First-principles data

* CsSiBO₄ [Pna2₁]: r2SCAN meta-GGA distance to the next valence band 0.00 eV
* SrZn6Ga4 [P-6m2]: r2SCAN meta-GGA interband ε2 (3 eV) 14, interband ε2 (5 eV) 3.3
* KPuGeO₅ [C2/c]: HSE06 hybrid DFT calculated least direct gap 2.30 eV
* Pd₃Zn₂Al [Cmmm]: r2SCAN meta-GGA field gradient Vzz (Al) -0.03 ×10²¹ V/m²
* Ca4Pt7Ge6 [Im-3m]: r2SCAN meta-GGA energy of formation -0.89 eV per atom
* Zr₆CoNi [I4/mmm]: r2SCAN meta-GGA unscreened plasma energy of free electrons 3.56 eV, least unscreened plasma energy over polarisations 2.95 eV, lowest plasmon 16.82 eV, plasmonic quality −ε1/ε2 at 633 nm 0.34, sunlight absorbed by an opaque piece 36 %, daylight through a 10 nm film 22 %
* LiMnF₄ [P2₁/c]: r²SCAN+U field gradient Vzz (Li) 0.03 ×10²¹ V/m², field gradient's asymmetry (Li) 0.64, quadrupole coupling size (Li) 0.029 MHz, highest NQR line (Li) 0.015 MHz, field gradient Vzz (Mn) -3.03 ×10²¹ V/m², field gradient's asymmetry (Mn) 0.12
* BaErFe₄O₇ [C2]: r²SCAN+U mean Bader basin volume (Ba) 24.0 Å³, mean Bader basin volume (Er) 12.7 Å³, mean Bader basin volume (Fe) 10.6 Å³, mean Bader basin volume (O) 14.0 Å³
* MgZr₂Cu₆ [P6/mmm]: r2SCAN meta-GGA elastic constant (C11) 197 GPa, elastic constant (C12) 110 GPa, elastic constant (C13) 83.3 GPa, elastic constant (C33) 112 GPa, elastic constant (C44) 34.8 GPa
* Pd₈Cu₂Ag [C2/m]: r2SCAN meta-GGA states at the Fermi level per eV per atom of its element (Pd 4d) 1.28, states at the Fermi level per eV per atom of its element (Cu 3d) 0.38, states at the Fermi level per eV per atom of its element (Ag 4d) 0.15
* Pd₆PtCu [P4/mmm]: r2SCAN meta-GGA site moments (Pt) 0.38 μB, site moments (Cu) 0.04 μB
* Y₆TeSe₂S₃ [C2/m]: r2SCAN meta-GGA volume 23.4 Å³ per atom
* Zr₆RuRh₅ [Cmmm]: r2SCAN meta-GGA reflectance (450 nm) 39 %, reflectance (550 nm) 40 %, reflectance (633 nm) 48 %, reflectance (650 nm) 49 %
* Rh5Zn4In [P4/mmm]: r2SCAN meta-GGA field gradient Vzz (In) -0.90 ×10²¹ V/m², field gradient's asymmetry (In) 0.00, quadrupole coupling size (In) 16.8 MHz, highest NQR line (In) 2.80 MHz
* Zr6RuO [P-1]: r2SCAN meta-GGA colour CIELAB (L*) 79, colour CIELAB (a*) 0.00, colour CIELAB (b*) 2, colour CIELAB (C*) 2
* Tl₂HgReCl₈ [P1̄]: r²SCAN+rVV10 mean Bader basin volume (Tl) 29.5 Å³, mean Bader basin volume (Hg) 25.9 Å³, mean Bader basin volume (Re) 13.3 Å³, mean Bader basin volume (Cl) 28.9 Å³
* Y₂Ag₃BiSe₆ [C2/m]: r²SCAN shifted to the HSE06 gap refractive index at 589 nm (at 15° from a) 3.67, refractive index at 589 nm (at 26° from c) 3.91, refractive index at 589 nm (along b) 4.01
* TiCoNiPt [Pmmm]: r2SCAN meta-GGA permittivity at 633 nm (ε1) 7.3, permittivity at 633 nm (ε2) 56
* FeNiAu [Imm2]: r2SCAN meta-GGA magnetisation 1.13 T, spin polarisation at Fermi level -46 %
* Hf₂Rh₅AlB₂ [P4/mbm]: r2SCAN meta-GGA mean Bader charge (Hf) 1.83 e, mean Bader charge (Rh) -1.01 e, mean Bader charge (Al) 1.82 e, mean Bader charge (B) -0.22 e
* Pt₂CuSn [P4/mmm]: r2SCAN meta-GGA volume 15.6 Å³ per atom
* Y2Mn5B4 [Fmmm]: r2SCAN meta-GGA net moment 0.93 μB per atom
* La₆SiAs₂Se₃ [C2/m]: r²SCAN+rVV10 nearest neighbours (La–Si) 3.01 Å, nearest neighbours (La–As) 3.03 Å, nearest neighbours (La–Se) 3.10 Å
* BaMoSbO₆ [P312]: r²SCAN+U energy of formation -2.25 eV per atom